compound  space group  case  functional  remark  result
Rb2Hg3Sn2F12  C2/m  -  r2SCAN+rVV10 with independent particles and HSE06's gap, where absorption reaches 1 per μm  by direct transitions alone, 0.07 eV above the indirect gap  photon energy at which absorption reaches 1 per μm 3.23 eV
Li4SrAs2  R-3m, rhombohedral  -  an independent-particle absorption spectrum (r2SCAN, shifted to HSE06's gap)  by direct transitions alone, 0.94 eV above the indirect gap  photon energy at which absorption reaches 1 per μm 2.42 eV
Sr8Al12O21Te2  P1, triclinic  -  r2SCAN with independent particles and HSE06's gap, where absorption reaches 1 per μm  by direct transitions alone, 0.02 eV above the indirect gap  photon energy at which absorption reaches 1 per μm 2.30 eV
Rb2MgCdSb2  P-6m2  -  r2SCAN+rVV10 with independent particles and HSE06's gap, where absorption reaches 1 per μm  -  photon energy at which absorption reaches 1 per μm 0.91 eV
BNTe  P321, trigonal  -  r2SCAN with independent particles and r2SCAN's gap, where absorption reaches 1 per μm  by direct transitions alone, 0.38 eV above the indirect gap  photon energy at which absorption reaches 1 per μm 1.01 eV
K5CuAs2  P63/mmc  -  r2SCAN+rVV10 with independent particles and HSE06's gap, where absorption reaches 1 per μm  by direct transitions alone, 0.65 eV above the indirect gap  photon energy at which absorption reaches 1 per μm 1.65 eV
KZnSiP2  C2/m  gap: own, wavelength: 589, thickness: 500  r2SCAN with independent particles and r2SCAN's gap, where absorption reaches 1 per μm  -  photon energy at which absorption reaches 1 per μm 1.78 eV
InPS4  I-4, tetragonal  -  r2SCAN+rVV10 with independent particles and r2SCAN+rVV10's gap, where absorption reaches 1 per μm  by direct transitions alone, 0.15 eV above the indirect gap  photon energy at which absorption reaches 1 per μm 2.96 eV
MgInBr3  Cmcm, orthorhombic  -  r2SCAN+rVV10 with independent particles and HSE06's gap, where absorption reaches 1 per μm  by direct transitions alone, 0.50 eV above the indirect gap  photon energy at which absorption reaches 1 per μm 3.84 eV
AsPSe3  P3, trigonal  -  r2SCAN+rVV10 with independent particles and HSE06's gap, where absorption reaches 1 per μm  by direct transitions alone, 0.06 eV above the indirect gap  photon energy at which absorption reaches 1 per μm 1.42 eV
Li3Ge4Cl11  C2, monoclinic  gap: HSE06, wavelength: 589, thickness: 500  r2SCAN+D4 with independent particles and HSE06's gap, where absorption reaches 1 per μm  by direct transitions alone, 0.07 eV above the indirect gap  photon energy at which absorption reaches 1 per μm 3.28 eV
CaBe2As2  P-3m1  -  an independent-particle absorption spectrum (r2SCAN+rVV10, shifted to HSE06's gap)  by direct transitions alone, 1.21 eV above the indirect gap  photon energy at which absorption reaches 1 per μm 2.46 eV
RbTi2N3  P-3m1  gap: HSE06, wavelength: 589, thickness: 500  r2SCAN with independent particles and HSE06's gap, where absorption reaches 1 per μm  by direct transitions alone, 0.63 eV above the indirect gap  photon energy at which absorption reaches 1 per μm 2.43 eV
Na3Cu3As2  R-3m, rhombohedral  -  an independent-particle absorption spectrum (r2SCAN, shifted to HSE06's gap)  by direct transitions alone, 0.28 eV above the indirect gap  photon energy at which absorption reaches 1 per μm 1.21 eV
Ti2SnO5  P21/c, monoclinic  -  r2SCAN with independent particles and HSE06's gap, where absorption reaches 1 per μm  by direct transitions alone, 0.30 eV above the indirect gap  photon energy at which absorption reaches 1 per μm 3.14 eV
ordered Zr0.5Ti0.5O2  I-4m2, tetragonal  -  r2SCAN with independent particles and G0W0's gap, where absorption reaches 1 per μm  by direct transitions alone, 0.37 eV above the indirect gap  photon energy at which absorption reaches 1 per μm 4.27 eV
α-sodium hexafluoroarsenate(V)  -  gap: own, wavelength: 589, thickness: 500  r2SCAN with independent particles and r2SCAN's gap, where absorption reaches 1 per μm  by direct transitions alone, 0.49 eV above the indirect gap  photon energy at which absorption reaches 1 per μm 7.18 eV
NaBeSb  P63/mmc  -  r2SCAN+rVV10 with independent particles and HSE06's gap, where absorption reaches 1 per μm  by direct transitions alone, 0.64 eV above the indirect gap  photon energy at which absorption reaches 1 per μm 2.13 eV
Ba2TiSnO6  Fm-3m, cubic  -  an independent-particle absorption spectrum (r2SCAN, shifted to G0W0's gap)  by direct transitions alone, 0.11 eV above the indirect gap  photon energy at which absorption reaches 1 per μm 5.02 eV
Ba2CaUO6  Fm-3m  -  an independent-particle absorption spectrum (r2SCAN, shifted to HSE06's gap)  -  photon energy at which absorption reaches 1 per μm 4.92 eV; electronic permittivity by independent particles 3.77; Abbe number 37.4; spread of the onset of absorption between polarisations 0.00 eV; theoretical height of the onset of absorption above the band gap 0.77 eV
rubidium tin triiodide  R3c, rhombohedral  -  r2SCAN+rVV10 with independent particles and HSE06's gap, where absorption reaches 1 per μm  -  photon energy at which absorption reaches 1 per μm 1.22 eV
Sb8O11  Imm2  -  r2SCAN with independent particles and HSE06's gap, where absorption reaches 1 per μm  by direct transitions alone, 0.13 eV above the indirect gap  photon energy at which absorption reaches 1 per μm 2.77 eV
dipotassium dimolybdate  P-1, triclinic  -  r2SCAN with independent particles and HSE06's gap, where absorption reaches 1 per μm  -  photon energy at which absorption reaches 1 per μm 4.88 eV
Sr2NbN3  Cmc21, orthorhombic  gap: HSE06, wavelength: 589, thickness: 500  PBE with independent particles and HSE06's gap, where absorption reaches 1 per μm  by direct transitions alone, 0.30 eV above the indirect gap  photon energy at which absorption reaches 1 per μm 3.65 eV